With rev-vdW-DF2, we obtain for MoO(CH3)Cl3* + H* -> MoOCl3* + CH4* on Mo (321) (remark: this method puts whole depositions too far uphill) a ΔE_r (each adsorbed species calculated separately) of -0.19 eV.